Simulation summary

* IrAu8 (I4/mmm), Cu substituting for Au (next to 11 Au and 1 Ir), 4.17% Cu: HISS density of states within about 0.4 eV of the Fermi level 0.366 states/eV per atom
* tetragonal NpOSe (P4/nmm), V$_\text{O}$[0], 24-atom supercell: PBEsol+SOC density of states within about 0.4 eV of the Fermi level 1.561 states/eV per atom, net spin moment of the cell 23.08 μB, largest spin moment on one atom 2.965 μB, largest orbital moment on one atom, in size 2.492 μB
* trigonal MgCd$_{3}$Cu$_{6}$Si$_{2}$ (P3m1): PBEsol (remark: doubtful) density of states within about 0.4 eV of the Fermi level 0.217 states/eV per atom
* monoclinic YPdAs$_{2}$ (C2/m), Y$_\text{Pd}$[0], 32-atom supercell: TM (remark: doubtful: the cells may differ in a second way, such as a distortion that only some of them made, so their differences needn't come from the stated change) density of states within about 0.4 eV of the Fermi level 0.525 states/eV per atom
* rhombohedral Fe$_{4}$CoGa$_{2}$ (R$\bar{3}$m): N12 density of states within about 0.4 eV of the Fermi level 0.835 states/eV per atom, spin polarisation near the Fermi level -21.42 %, largest spin moment on one atom 2.253 μB
* cubic trichromium silicide (Pm$\bar{3}$n), Cd$_\text{Cr}$, substitution level 1/24: r²SCAN density of states within about 0.4 eV of the Fermi level 0.709 states/eV per atom
* hexagonal Ti$_{3}$GaN$_{2}$ (P6$_{3}$/mmc), Mn$_\text{Ti}$ (3-fold site), substitution level 1/24: r²SCAN density of states within about 0.4 eV of the Fermi level 0.454 states/eV per atom, spin polarisation near the Fermi level -1.72 %, net spin moment of the cell 2.942 μB, largest spin moment on one atom 3.534 μB
* hexagonal Nb$_{4}$InGaC$_{2}$ (P$\bar{6}$m2), Ar$_\text{i}$[0], 32-atom supercell: HISS density of states within about 0.4 eV of the Fermi level 0.306 states/eV per atom